Formula & Space group & System & Method & Remark & Fermi contact hyperfine parameter a of ¹¹⁵In [MHz] & ¹¹⁵In anisotropic HF coupling A_aniso (A∥ = A_iso + 2A_aniso) [MHz] \\
\hline
bixbyite In2O3 & #206 & molybdenum substitutional on indium next to a missing indium atom, charge +1, spin 1/2, on the In site with 6 O at a mean 2.18 Å and the In site with 6 O at a mean 2.19 Å, about C1 symmetry, nucleus: In with 6 O at 2.07 to 2.30 Å, 2.3 Å from the atom with the most spin & PBEsol on HSE06 geometries & this charge is never the stable one; the isotropic part lacks core polarization & -137 & -2.16 \\
zinc blende InP & #216 & phosphorus on the indium site next to phosphorus on the indium site, charge +1, spin 1/2, about C1 symmetry, nucleus: In with 4 P at 2.54 to 2.61 Å, 6.35 Å from the atom with the most spin & r2SCAN on HSE06 geometries & this charge is never the stable one; the isotropic part lacks core polarization; in a test radical the isotropic part was over 25% off the all-electron value & 113 & 5.58 \\